vapor-phase conversion of WCl5 to W(N(CH3)2)Cl4 by protonolysis with HN(CH3)2 (byproduct HCl) | ωB97M-V//ωB97X-D3(BJ) (remark: this method missed its lab check on activation energies; strong spin-orbit coupling is left out) | activation enthalpy at 298 K relative to the separated reactants on the doublet surface 13.1 kJ mol⁻¹
the gas-phase oxidative addition IrCp(CO) + SiH2Cl2 → Ir(SiH2Cl)CpCl(CO) | ωB97M-V//ωB97X-D3(BJ) (remark: this method missed its lab check on activation energies; a lower saddle may exist; strong spin-orbit coupling is left out) | enthalpy barrier at 298 K with respect to the free reactants on the triplet potential energy surface 22.3 kJ mol⁻¹